Calculated properties

crystal  space group  functional  B$_{0}$ [GPa]
tetragonal Al2 O1 Sc4  I4/mmm  r²SCAN+rVV10  86